DFT results

Within ωB97M-V//ωB97X-D3(BJ), the gas-phase dissociative ionization e⁻ + MoCl2(CO)3 → MoCl2(CO)2 + CO⁺ + 2 e⁻ (remark: not checked against measurements; a ground state's spin is unsure) is found to have a thermochemical threshold energy at 0 K of 14.98 eV.

An O atom (bonded to C, and to Ru of the surface; one of 2 alike) of intact adsorbed CO2 on bare Ru(0001) (coverage 0.99 per nm²) was studied in RPBE ΔSCF on r2SCAN+rVV10 geometries, where its core-level O 1s binding energy (from the Fermi level, calibrated to one measured line) equals 530.30 eV.

Within ωB97X-D3(BJ), gaseous Pt(CH3C(O)CHC(CH2)O)(acac) (acac: acetylacetonate) is found to have a dipole moment of 0.32 D.

PH3/W(110), clean surface (non-dissociative adsorption, θ = 0.88 nm⁻²) was studied in r2SCAN+rVV10 (remark: at best metastable, as a reacted form is lower in r2SCAN+rVV10), where its net Bader charge on the adsorbate equals -0.02 e and its work function change on adsorption equals -0.54 eV.

An O atom (bonded to 2 In and 1 Ga; 3.38 Å from the defect) at interstitial H (charge +1; as a hydroxyl; nearest metals In at 2.6 Å, In at 2.8 Å, In at 2.8 Å, In at 3.0 Å and Ga at 3.1 Å) in amorphous In-Ga-Zn oxide (In:Ga:Zn = 2:1:1) was studied in DFT-r2SCAN (remark: not checked against measurements; a learned potential made the glass; without the cell's charged background, about 0.2 eV higher per unit of positive charge; with the core hole its sign may differ), where its initial-state O 1s binding-energy shift (relative to its element's mean in the defect-free film) equals -0.25 eV and its initial-state O 1s binding-energy shift (relative to the same atom without the defect) equals 0.07 eV.

Within r2SCAN-D4//ωB97X-D3(BJ), gaseous FeF(CO)4 (name: tetracarbonylfluoroiron) (remark: not checked against measurements; a ground state's spin is unsure) is found to have an adiabatic ionization energy of 9.00 eV.

the reaction in which water breaks the Si-H bond of aqueous SiHF2-H (+3 explicit H2O, pure H2O, associative) was studied in DLPNO-CCSD(T)/CBS//B3LYP-D4 plus ωB97M-V/SMD solvation (remark: this method missed its lab check; a structure keeps a stray imaginary mode), where its Gibbs energy of the intermediate relative to the separated reactants (adduct, 25 °C) equals 32.7 kJ/mol.

Within RPBE, a lone H ad-atom on Ni(100) (remark: not checked against measurements) is found to have an adsorption energy from the free atom (negative if bound) of -2.624 eV.

The etch step (*Si)SiF3 → *SiF + SiF2(g) (SiF2 leaving; once the site has reacted with 2 HF) on H-terminated Si(100)-(2×1), one H per dimer atom (A = 1.18 nm² per surface cell) was studied in ωB97M-V//r2SCAN+rVV10 with a CCSD(T) cluster correction (remark: r2SCAN+rVV10 missed its lab check on desorption), where its reaction energy (to the separated products) equals 2.10 eV and its desorption energy of the gaseous product equals 0.34 eV.

The Mg_Zn defect in ZnO (uncharged defects at 1E20/cm3, mean over crystal directions) was studied in PBEsol (partly with r2SCAN force constants) + T-matrix and Boltzmann transport (remark: the same calculation in r2SCAN missed its lab check), where its lattice thermal conductivity at 200 K equals 69.4 W/(m K), its lattice thermal conductivity at 400 K equals 29.6 W/(m K) and its lattice thermal conductivity at 600 K equals 17.8 W/(m K).

Within harmonic transition-state theory on rev-vdW-DF2, Ta(N(CH3)2)5* dissociation to Ta(N(CH3)2)4* + N(CH3)2* on the Al termination of Al3Ta(110) (remark: this method missed its lab check on barriers) is found to have a log10 of the forward rate constant in s⁻¹ (200 °C) of 3.3, a log10 of the forward rate constant in s⁻¹ (300 °C) of 4.2, a log10 of the forward rate constant in s⁻¹ (400 °C) of 4.9, a log10 of the backward rate constant in s⁻¹ (300 °C, per site at unit coverages) of -8.3 and a log10 of the reaction probability per collision from the gas (300 °C) of -7.0.

polar orthorhombic (Pca21) Hf0.5Zr0.5O2 with Cr on 12.5% of the cation sites and compensating vacancies on 3.12% of the O sites (stress-free, one quasi-random Hf14Zr14Cr4O62 cell, single domain, axis 1 the long one and 3 along the polarization as counted from fluorite) was studied in DFT-r2SCAN (remark: not checked against measurements), where its piezoelectric constant e33 equals -2.04 C/m², its piezoelectric constant e31 equals -1.65 C/m², its piezoelectric constant e32 equals -1.44 C/m², its piezoelectric constant e15 equals -0.23 C/m² and its piezoelectric constant e24 equals 0.49 C/m².

Within PBE0-D3(BJ), the gas-phase reaction GaMe2(NEtMe) → GaMe(NEtMe) + Me (remark: not checked against measurements) is found to have a bond dissociation enthalpy at 298 K of 311.3 kJ/mol and a reaction entropy at 298 K and 1 bar of 148 J/(mol K).

Within RPBE//rev-vdW-DF2, C2H2 on Ir(211) (remark: the same calculation in rev-vdW-DF2 missed its lab check) is found to have an adsorption energy (negative if bound) of -2.56 eV and a formation energy (against CH4(g) and H2(g)) of 1.98 eV.

the gas-phase oxidative addition Ru(tmm)(CO)2 + HI → RuH(tmm)I(CO)2 (tmm: trimethylenemethane) was studied in transition-state theory with Eckart tunneling on PW6B95-D3(BJ)//ωB97X-D3(BJ) (remark: the same calculation in ωB97M-V missed its lab check on rates; in ωB97M-V at 300 °C it's limited by the product's own Gibbs energy, so only an upper bound; a species has a lower, rearranged form; needs a change of spin, so may be far slower; overstated, as the saddle lies below the reactants; may be far slower at low pressure; a species is a high-lying triplet, not what would really form), where its log10 of the rate constant in cm³ molecule⁻¹ s⁻¹ (100 °C, singlet path, high-pressure limit) equals -18.1, its log10 of the rate constant in cm³ molecule⁻¹ s⁻¹ (200 °C, singlet path, high-pressure limit) equals -16.8, its log10 of the rate constant in cm³ molecule⁻¹ s⁻¹ (300 °C, singlet path, high-pressure limit) equals -15.8 and its log10 of the rate constant in cm³ molecule⁻¹ s⁻¹ (400 °C, singlet path, high-pressure limit) equals -15.2.

one Nb atom on defect-free freestanding single-layer 1H-MoTe2 was studied in rev-vdW-DF2 on r2SCAN+rVV10 geometries (remark: the same calculation in r2SCAN+rVV10 missed its lab check; the top is a crossing of two electronic states), where its energy relative to the free atom (at the transition state for passing through) equals -2.01 eV.